First-principles data

When a Li substitutional on vanadium (4-fold site) in beta-vanadium pentoxide in P2_1/m (substitution level 1/8) is calculated with r2SCAN+rVV10, the total spin moment per cell is 4 Bohr magnetons and the max. atomic spin moment ms is 1.264 Bohr magnetons.
We ran AK13 on a neutral native Cu interstitial in H2CuFe2As2O10 in P-1 (34-site supercell) (remark: not the ground state) and found that its total spin moment per cell is 21 Bohr magnetons and its max. atomic spin moment ms is 4.087 Bohr magnetons.
When an As substitutional on Se (site 2 of 9) in a sheet of Sn4HfSSe9 (substitution level 1/18) is calculated with r2SCAN+rVV10 (remark: doubtful), the total spin moment per cell is 0.333 Bohr magnetons and the max. atomic spin moment ms is 0.122 Bohr magnetons.
When a Ga substitutional on Cu in orthorhombic copper germanate (substitution level 1/6) is calculated with r2SCAN+rVV10 (remark: not the ground state; doubtful: two programs disagree under rVV10), the total spin moment per cell is 4.001 Bohr magnetons and the max. atomic spin moment ms is 0.639 Bohr magnetons.